First-principles data

[DFT (r2SCAN)] orthorhombic B5CN4(013) surface [Pmma, #51]: surface energy per unit area = 3.00 J/m²
[r2SCAN+rVV10] CdAl2S4 [I-42m], (001) surface: surface energy per unit area = 0.79 J/m²